## TlMo6Se8 [R-3]
r2SCAN results
shear modulus: 19 GPa
Young's modulus: 50 GPa

## Sc3ZrN3 [I-43m]
r2SCAN results
shear modulus: 115 GPa
Young's modulus: 280 GPa

## Li2BaPt3 [P6/mmm]
r2SCAN results
shear modulus: 41 GPa
Young's modulus: 107 GPa

## NdCuS2 [P21/c]
r2SCAN results
shear modulus: 42 GPa
Young's modulus: 108 GPa

## MnNi4Al3 [R-3m]
r2SCAN results
shear modulus: 61 GPa
Young's modulus: 163 GPa

## Nb5Be2Sb [I4/mcm]
r²SCAN+rVV10 results
shear modulus: 101 GPa
Young's modulus: 255 GPa

## AuZnGa [F-43m]
r2SCAN results
shear modulus: 12 GPa
Young's modulus: 34 GPa

## Cu2CdSiSe2S2 [C2]
r2SCAN results
shear modulus: 29 GPa
Young's modulus: 76 GPa

## MgRh3In3 [R-3m]
r²SCAN+rVV10 results
shear modulus: 57 GPa
Young's modulus: 151 GPa

## Mg4Ir7Ge6 [Im-3m]
r2SCAN results
shear modulus: 83 GPa
Young's modulus: 216 GPa

## Cu63Sb [Fm-3m]
r2SCAN results
shear modulus: 54 GPa
Young's modulus: 147 GPa

## LaIrGeO [P4/nmm]
r2SCAN results
shear modulus: 49 GPa
Young's modulus: 127 GPa

## Co3Pb5Si [C2/m]
r2SCAN results
shear modulus: 35 GPa
Young's modulus: 91 GPa

## Tc5Co2 [R-3m]
r2SCAN results
shear modulus: 95 GPa
Young's modulus: 253 GPa

## Ta2Mo5 [R-3m]
r2SCAN results
shear modulus: 112 GPa
Young's modulus: 293 GPa

## La2SbTe3 [P-4m2]
r²SCAN+rVV10 results
shear modulus: 33 GPa
Young's modulus: 85 GPa

## LuNbSi [P4/nmm]
r2SCAN results
shear modulus: 52 GPa
Young's modulus: 135 GPa

## Zn2Si2SbAs3 [C2]
r2SCAN results
shear modulus: 44 GPa
Young's modulus: 110 GPa

## Ce2ZrO6 [P-3m1]
r2SCAN results
shear modulus: 88 GPa
Young's modulus: 231 GPa

## Ba2Al7Si [P-4m2]
r2SCAN results
shear modulus: 37 GPa
Young's modulus: 92 GPa

## Hf4ZrC4 [Cm]
r2SCAN results
shear modulus: 152 GPa
Young's modulus: 363 GPa

## InGa12Al3N16 [I-43m]
r2SCAN results
shear modulus: 110 GPa
Young's modulus: 278 GPa

## BaNi2(AsO4)2 [R-3]
r²SCAN+U results
shear modulus: 45 GPa
Young's modulus: 112 GPa

## CaFeO(AsO4) [P212121]
r²SCAN+U results
shear modulus: 47 GPa
Young's modulus: 119 GPa